DFT results

We ran r²SCAN on Mg$_{7}$Pd$_{2}$Ga$_{2}$ (C2/m) and found that its crystallographic density D$_{x}$ is 4.37 g cm⁻³, its formation energy with respect to competing phases is 90 meV atom⁻¹, its atomisation energy per atom is 2.65 eV per atom and its electronic density of states at the Fermi level N(E$_{F}$) is 0.26 per eV per atom.
When Sc6AsSe5 (C2/m) is calculated with r²SCAN, the crystallographic density D$_{x}$ is 5.00 g cm⁻³, the formation energy with respect to competing phases is 13 meV atom⁻¹, the atomisation energy per atom is 5.11 eV per atom and the electronic density of states at the Fermi level N(E$_{F}$) is 0.49 per eV per atom.
We ran r²SCAN on BaPb$_{6}$Sn$_{2}$ (P4/mmm) and found that its crystallographic density D$_{x}$ is 8.98 g cm⁻³, its formation energy with respect to competing phases is 26 meV atom⁻¹, its atomisation energy per atom is 3.04 eV per atom and its electronic density of states at the Fermi level N(E$_{F}$) is 0.41 per eV per atom.
When NdSiS$_{3}$ (P2$_{1}$/c) is calculated with r2SCAN+rVV10, the crystallographic density D$_{x}$ is 4.01 g cm⁻³ and the formation energy with respect to competing phases is 6 meV atom⁻¹.
When Ac$_{5}$Sn$_{4}$ (Cmce) is calculated with r²SCAN, the crystallographic density D$_{x}$ is 7.86 g cm⁻³, the formation energy with respect to competing phases is -4 meV atom⁻¹, the atomisation energy per atom is 4.27 eV per atom and the electronic density of states at the Fermi level N(E$_{F}$) is 0.30 per eV per atom.
When Bi2NiO6 (P-31m) is calculated with r2SCAN+U, the crystallographic density D$_{x}$ is 8.41 g cm⁻³ and the formation energy with respect to competing phases is 144 meV atom⁻¹.
We ran r²SCAN on Fe$_{3}$Co$_{5}$ (Cmmm) and found that its crystallographic density D$_{x}$ is 8.49 g cm⁻³, its formation energy with respect to competing phases is 15 meV atom⁻¹, its atomisation energy per atom is 4.85 eV per atom and its electronic density of states at the Fermi level N(E$_{F}$) is 0.68 per eV per atom.
We ran r²SCAN on Sr$_{2}$Pt$_{4}$ZnSi$_{3}$ (P$\bar{4}$m2) and found that its crystallographic density D$_{x}$ is 9.88 g cm⁻³, its formation energy with respect to competing phases is 11 meV atom⁻¹, its atomisation energy per atom is 5.11 eV per atom and its electronic density of states at the Fermi level N(E$_{F}$) is 0.50 per eV per atom.
When Ba$_{6}$Rh$_{2}$Au (P$\bar{3}$1m) is calculated with r²SCAN, the crystallographic density D$_{x}$ is 5.20 g cm⁻³, the formation energy with respect to competing phases is 13 meV atom⁻¹, the atomisation energy per atom is 3.29 eV per atom and the electronic density of states at the Fermi level N(E$_{F}$) is 0.71 per eV per atom.
When Ni$_{6}$Ge$_{2}$B (P$\bar{6}$2m) is calculated with r²SCAN, the crystallographic density D$_{x}$ is 8.82 g cm⁻³, the formation energy with respect to competing phases is -5 meV atom⁻¹, the atomisation energy per atom is 4.93 eV per atom and the electronic density of states at the Fermi level N(E$_{F}$) is 0.48 per eV per atom.
When Li4Ca3P4 (Immm) is calculated with r²SCAN, the crystallographic density D$_{x}$ is 2.31 g cm⁻³, the formation energy with respect to competing phases is -1 meV atom⁻¹ and the atomisation energy per atom is 3.47 eV per atom.
When HfTa3C2 (P-3m1) is calculated with r²SCAN, the crystallographic density D$_{x}$ is 14.52 g cm⁻³, the formation energy with respect to competing phases is 82 meV atom⁻¹, the atomisation energy per atom is 8.22 eV per atom and the electronic density of states at the Fermi level N(E$_{F}$) is 0.41 per eV per atom.
When ZnInGaTe$_{4}$ (I$\bar{4}$) is calculated with r²SCAN, the crystallographic density D$_{x}$ is 5.56 g cm⁻³, the formation energy with respect to competing phases is 3 meV atom⁻¹ and the atomisation energy per atom is 2.74 eV per atom.
Measurements on Ge(SeO3)2 (P21/c) find a density of 4.336 g/cm³ (α, monoclinic, single crystal, X-ray density from lattice parameters). We ran r²SCAN on Ge(SeO$_{3}$)$_{2}$ (P2$_{1}$/c) and found that its crystallographic density D$_{x}$ is 4.25 g cm⁻³, its formation energy with respect to competing phases is -49 meV atom⁻¹ and its atomisation energy per atom is 3.99 eV per atom.
When pyrochlore Lu$_{2}$V$_{2}$O$_{7}$ is calculated with r2SCAN+U, the crystallographic density D$_{x}$ is 7.71 g cm⁻³ and the formation energy with respect to competing phases is 35 meV atom⁻¹.
When CaAl$_{2}$P$_{2}$ (P6$_{3}$/mmc) is calculated with r²SCAN, the crystallographic density D$_{x}$ is 2.43 g cm⁻³, the formation energy with respect to competing phases is 26 meV atom⁻¹ and the atomisation energy per atom is 4.11 eV per atom.
We ran r2SCAN+U on Sr10Fe10O29 (Pmmm) and found that its crystallographic density D$_{x}$ is 5.48 g cm⁻³, its formation energy with respect to competing phases is 7 meV atom⁻¹ and its electronic density of states at the Fermi level N(E$_{F}$) is 0.10 per eV per atom.
When Pr$_{3}$Mg$_{4}$Tl$_{4}$ (Immm) is calculated with r²SCAN, the crystallographic density D$_{x}$ is 7.60 g cm⁻³, the formation energy with respect to competing phases is -22 meV atom⁻¹ and the electronic density of states at the Fermi level N(E$_{F}$) is 0.29 per eV per atom.
When CaNdYBeO$_{5}$ (Pna2$_{1}$) is calculated with r²SCAN, the crystallographic density D$_{x}$ is 5.74 g cm⁻³ and the formation energy with respect to competing phases is -6 meV atom⁻¹.
We ran r2SCAN+U on TmCrO$_{3}$ (thulium chromite) (Pnma) and found that its crystallographic density D$_{x}$ is 8.40 g cm⁻³ and its formation energy with respect to competing phases is -42 meV atom⁻¹.
When Lu$_{3}$In$_{5}$O$_{12}$ (Ia$\bar{3}$d) is calculated with r²SCAN, the crystallographic density D$_{x}$ is 8.01 g cm⁻³, the formation energy with respect to competing phases is 156 meV atom⁻¹ and the atomisation energy per atom is 5.40 eV per atom.
We ran r2SCAN+rVV10 on Ba$_{4}$Zn$_{3}$Ga (Pmm2) and found that its crystallographic density D$_{x}$ is 5.02 g cm⁻³, its formation energy with respect to competing phases is 4 meV atom⁻¹, its atomisation energy per atom is 2.38 eV per atom and its electronic density of states at the Fermi level N(E$_{F}$) is 0.66 per eV per atom.
When Ga2TeS2 (I41md) is calculated with r²SCAN, the crystallographic density D$_{x}$ is 4.22 g cm⁻³, the formation energy with respect to competing phases is -22 meV atom⁻¹ and the atomisation energy per atom is 3.47 eV per atom.
We ran r²SCAN on Zr4BN2 (R-3m) and found that its crystallographic density D$_{x}$ is 6.63 g cm⁻³, its formation energy with respect to competing phases is 49 meV atom⁻¹, its atomisation energy per atom is 6.84 eV per atom and its electronic density of states at the Fermi level N(E$_{F}$) is 0.55 per eV per atom.